Simulation summary

formula	symmetry	case	method	remark	1/(e·abs(mean RH)) at 295 K [×10²² cm⁻³]	Hall-effect mobility at 295 K per nm of carrier mean free path [cm²/(V s)]
orthorhombic NbPS	Immm	r2SCAN structure, axes a < b < c	PBEsol + Boltzmann transport with a constant mean free path	the same calculation in r2SCAN missed its lab check; so anisotropic that a polycrystal's value can lie far from the mean	0.916	3.36
CaF2-type platinum dialuminide	-	r2SCAN structure	LAK + Boltzmann transport with a constant mean free path	the same calculation in r2SCAN missed its lab check	12.1	0.632
Sc2RuIn	P4/mmm	r2SCAN structure	r²SCAN + Boltzmann transport with a constant mean free path	this method missed its lab check	1.23	2.82
cubic Be₅Pd	F-43m	r2SCAN structure	HSE06 + Boltzmann transport with a constant mean free path	the same calculation in r2SCAN missed its lab check	0.722	3.34
TiAs2	Pnnm	r2SCAN structure, axes c < a < b	HSE06 + Boltzmann transport with a constant mean free path	the same calculation in r2SCAN missed its lab check; so anisotropic that a polycrystal's value can lie far from the mean	0.377	2.35
CuAuSn	I4/mmm	r2SCAN structure	r²SCAN with spin–orbit coupling + Boltzmann transport with a constant mean free path	the same calculation in r2SCAN missed its lab check	11.3	0.495
orthorhombic NiNbP₂	Pnma	r2SCAN structure, axes b < a < c	r²SCAN with spin–orbit coupling + Boltzmann transport with a constant mean free path	the same calculation in r2SCAN missed its lab check	1.57	1.52
monoclinic rhodium monosilicide	P2₁/c	r2SCAN structure, axes a < b < c	HSE06 + Boltzmann transport with a constant mean free path	the same calculation in r2SCAN missed its lab check; its Fermi surface is small, so slight doping could change this greatly	0.268	1.44
hexagonal Ni₆MgGe₆	P6/mmm	r2SCAN structure	r²SCAN with spin–orbit coupling + Boltzmann transport with a constant mean free path	the same calculation in r2SCAN missed its lab check; so anisotropic that a polycrystal's value can lie far from the mean	2.34	2.02
cubic SnPd₂Lu	Fm-3m	r2SCAN structure	r²SCAN with spin–orbit coupling + Boltzmann transport with a constant mean free path	the same calculation in r2SCAN missed its lab check	1.81	2.49
hexagonal NiZr₂As₂	P6₃/mmc	r2SCAN structure	PBEsol + Boltzmann transport with a constant mean free path	the same calculation in r2SCAN missed its lab check	0.213	6.42
cubic TlHg₃	Pm-3m	r2SCAN structure	LAK + Boltzmann transport with a constant mean free path	the same calculation in r2SCAN missed its lab check	0.990	4.32
AuBe5	F-43m	r2SCAN structure	r²SCAN with spin–orbit coupling + Boltzmann transport with a constant mean free path	the same calculation in r2SCAN missed its lab check	4.78	0.970
hexagonal Ir₅La	P6/mmm	r2SCAN structure	LAK + Boltzmann transport with a constant mean free path	the same calculation in r2SCAN missed its lab check	3.95	2.03
orthorhombic SnPdLa	Pnma	r2SCAN structure, axes b < a < c	PBEsol + Boltzmann transport with a constant mean free path	the same calculation in r2SCAN missed its lab check	4.76	0.656
half-Heusler BiNiMg	-	r2SCAN structure	r²SCAN + Boltzmann transport with a constant mean free path	this method missed its lab check	2.96	1.88
TiP-type zirconium monophosphide	-	r2SCAN structure	r²SCAN + Boltzmann transport with a constant mean free path	this method missed its lab check	0.681	3.67
hexagonal Au₅K	P6/mmm	r2SCAN structure	HSE06 + Boltzmann transport with a constant mean free path	the same calculation in r2SCAN missed its lab check	2.10	1.71
NiHg4	Im-3m	r2SCAN structure	PBEsol + Boltzmann transport with a constant mean free path	the same calculation in r2SCAN missed its lab check	0.935	2.70
YNi2Ge2	I4/mmm	r2SCAN structure	r²SCAN + Boltzmann transport with a constant mean free path	this method missed its lab check; the bands' parts of the mean Hall coefficient nearly cancel, so unequal scattering could change even its sign	22.5	0.248
ZrNiH3	Cmcm	r2SCAN structure, axes a < c < b	LAK + Boltzmann transport with a constant mean free path	the same calculation in r2SCAN missed its lab check	6.83	0.640
orthorhombic GaAu	Pnma	r2SCAN structure, axes b < a < c	LAK + Boltzmann transport with a constant mean free path	the same calculation in r2SCAN missed its lab check; so anisotropic that a polycrystal's value can lie far from the mean	31.4	0.150
tetragonal Ni₄HfP₂	P4₂/mnm	r2SCAN structure	HSE06 + Boltzmann transport with a constant mean free path	the same calculation in r2SCAN missed its lab check	5.04	1.06
Heusler SnPd₂Sc	-	r2SCAN structure	HSE06 + Boltzmann transport with a constant mean free path	the same calculation in r2SCAN missed its lab check	1.75	2.61